DFT results

When the elementary step cyclo[CH(SiH3)CHCHCHCH]* → cyclo[CH(SiH2)CHCHCHCH]* + H* over Si-terminated RhSi(011) (MnP structure, lattice parameters b < a < c) is calculated with harmonic transition-state theory on RPBE//rev-vdW-DF2 (remark: a pose with a barely broken bond is lower; the barrier may be too low, as DFT didn't follow the whole path; it probably has a faster way to split), the log10 k_fwd (s⁻¹) at 200 °C is 11.8, the log10 k_fwd (s⁻¹) at 300 °C is 12.1 and the log10 k_fwd (s⁻¹) at 400 °C is 12.3.
We ran harmonic transition-state theory on RPBE//rev-vdW-DF2 on the reaction SiF2* → SiF* + F* on Ru(0001) and found that its log10 k_fwd (s⁻¹) at 200 °C is 1.3, its log10 k_fwd (s⁻¹) at 300 °C is 3.3, its log10 k_fwd (s⁻¹) at 400 °C is 4.7, its log10 of the site-normalized backward rate constant in s⁻¹ at unit coverages, 300 °C is 9.5 and its log₁₀ of the surface reaction probability per collision from the gas phase at 300 °C is 0.0.